DFT results

Hg3Cd5S7Se in P3m1 (on the lattice of Hg3Zn5S7Se) was studied in HSE06, where its computed lowest direct band-gap energy E_dir equals 1.448 eV and its hole eff. mass (directional harmonic avg.) equals 0.327 mₑ.